| Compound | Symmetry | Method | Result |
|---|---|---|---|
| Y3Mg3RhAl2 | P-62m | DFT-r2SCAN | L* (CIELAB colour) 83; a* value -4; CIELAB yellow-blue coordinate b* 16; colour coordinate C* (CIELAB) 16 |
| BaIr2Cu | R3m | DFT-r2SCAN | saturation magnetic polarisation Js 0.13 T; spin polarization at the Fermi level -41 % |
| Sr2CuAuSb2 | P-6m2 | r2SCAN+rVV10 | ⟨q_Bader⟩(Sr) 1.44 e; ⟨q_Bader⟩(Cu) -0.24 e; ⟨q_Bader⟩(Au) -0.92 e; ⟨q_Bader⟩(Sb) -0.86 e |
| LiBeAs | P4/nmm | DFT-r2SCAN | average volume of lithium atoms by Bader partitioning 3.7 Å^3; average volume of beryllium atoms by Bader partitioning 2.6 Å^3; average volume of arsenic atoms by Bader partitioning 37.0 Å^3 |